DFT results

TaNiGe (Pnma, orthorhombic), (001) face, 14.2 Å thick / DFT-PBEsol / work function 4.35 eV
Y4AgZn (P4/mmm), (110) surface, 7.5 Å film / DFT-PBEsol / work function 3.13 eV
hexagonal Na3P (P63/mmc, hexagonal), (10-10) face, 12.8 Å thick / DFT-PBEsol / work function 3.05 eV
ZrPtSi2 (Cmcm, orthorhombic), (001) face, 9.8 Å thick / r²SCAN+SOC / work function 4.47 eV